formula  case  functional  remark  result
β-Si3N4(0001) with surface densities of 6.0 NH2/nm² and 6.0 NH/nm²  etch step (*N)2SiF2 + HF(g) + H2O(g) → (*N)SiF3 + *NH + H2O(g) (HF breaking the Si-N back bond, with H2O as the proton's relay; once the site has reacted with 1 HF; the site also has a dative bond to *NH2), 1.50 nm² cell  r2SCAN+rVV10  not checked against measurements; a better way to the gas may need less  E_des of the gaseous product 0.46 eV
Si(111), with one H on each top Si atom  etch step (*Si)SiI3 + HI(g) → *SiH + SiI4(g) (HI breaking the last Si-Si back bond; once the site has reacted with 2 HI), 1.15 nm² cell  RPBE//r2SCAN+rVV10  not checked against measurements; a better way to the gas may need less; may include the relief of strain in an etched pit; other bonds change too; the product probably lies well above its usual form  desorption energy of the gas-phase product -0.28 eV
hydroxylated bixbyite Y2O3(111) with 3.1 bridging OH/nm²  reaction O-H* + O-Y(C5H5)2* → (O)2Y(C5H5)* + CpH (later ligand exchange; following O-H* + YCp3 → O-Y(C5H5)2* + CpH; the grafted Y is bonded to one O and one OH of the surface), 1.94 nm² cell  HSE06-D3(BJ)//r2SCAN+rVV10  not checked against measurements; includes a rearrangement after desorption  product desorption energy 0.02 eV
α-cristobalite SiO2(101) with 4.9 NH2 per nm²  etch step (*O)2SiF2 + HF(g) + H2O(g) → (*O)SiF3 + *OH + H2O(g) (HF breaking the Si-O back bond, with H2O as the proton's relay; once the site has reacted with 1 HF), 1.63 nm² cell  HSE06-D3(BJ)//r2SCAN+rVV10 with a ωB97M-V cluster correction  not checked against measurements; a better way to the gas may need less; the surface is metastable, as it has a lower form  desorption energy of the gas-phase product 0.60 eV